Calculated properties

a free-standing HfO2 slab (parent phase: polar orthorhombic Pca21, orientation: (101), cation layers: 8) (polar axis c, with 3 × (O added as a peroxide) on each face per 36 Å² cell) was studied in r²SCAN on r²SCAN+rVV10 geometries (remark: not checked against measurements; includes the effect of the field from its faces' net charge; the bare film is only metastable), where its energy change from the bare film (per O added as a peroxide, taking up O2, negative if favorable) equals 0.282 eV.
a substrate-free ZrO2 film 6 cation layers thick, cut parallel to the (100) plane of the antipolar Pbca crystal (indexed on a 10.1 × 5.3 × 5.1 Å cell, with 3 H2O taken up on each face per 27 Å² cell) was studied in r²SCAN+rVV10 (remark: this method missed its lab check; the bare film is only metastable), where its energy change from the bare film (per H2O taken up, negative if favorable) equals -1.463 eV.
a t-Hf0.5Zr0.5O2 (101) slab in vacuum (P42/nmc, 3 cation layers) (indexed on a 3.6 × 3.6 × 5.2 Å cell, Hf and Zr in alternate planes, with 4 × (O replaced by 2 F) on each face per 45 Å² cell) was studied in one-shot HSE06 on r²SCAN+rVV10 orbitals and geometries (remark: not checked against measurements; the bare film is only metastable; it may have no barrier to the lower form; only metastable), where its energy change from the bare film (per O replaced by 2 F, taking up HF and giving off H2O, negative if favorable) equals -1.250 eV and its change in ionisation energy from the bare film (from the bulk band edge, mean of both faces) equals 2.78 eV.